Computed values

ZnGe4(AsO4)6 (R-3, #148)
functional: r2SCAN+rVV10, averaged at 300 K
average hole effective mass: 15.24 m_0

Sr2HfSiO6 (Fm-3m)
functional: r2SCAN, averaged at 300 K, over all directions
average hole effective mass: 1.85 m_0

LiCuMgSiS4 (P2_1, #4)
functional: r2SCAN, averaged at 300 K, over all directions
average hole effective mass: 3.36 m_0

zinc chloride (P4_2/mnm, #136)
functional: r2SCAN+rVV10, averaged at 300 K
average hole effective mass: 1.71 m_0

Mg8Zn3GaSe12 (Cm, #8)
functional: r2SCAN, without spin-orbit coupling, averaged at 300 K, over all directions
average hole effective mass: 1.26 m_0

Li2C2 (Immm)
functional: r2SCAN, averaged at 300 K, over all directions
average hole effective mass: 2.16 m_0

GeAs2O7 (C2, #5)
functional: r2SCAN+rVV10, averaged at 300 K
average hole effective mass: 2.53 m_0

GaBrCl2 (Fddd, #70)
functional: r2SCAN+rVV10, averaged at 300 K
average hole effective mass: 1.49 m_0